Simulation summary

Crystal; Case; Method; Remark; E_B(In 3d) − ⟨E_B(In 3d, defect-free film)⟩ [eV]
underdense amorphous InGaZnO4 of density 5.24 g/cm³; "In atom (neighbours O at 2.08, 2.09, 2.12 and 2.23 Å; H at 1.84 Å; nearest metal Zn at 2.92 Å; 1.84 Å from the defect) at interstitial H (charge -1; as H on metal; nearest metals In at 1.8 Å, In at 1.9 Å, Zn at 2.8 Å, Zn at 3.0 Å and Zn at 3.3 Å)"; HSE06 ΔSCF on r²SCAN geometries; "not checked against measurements; a learned potential made the glass; usually not the lowest form at this charge; includes a lasting rearrangement of the glass; without the cell's charged background, about 0.2 eV higher per unit of positive charge"; -0.59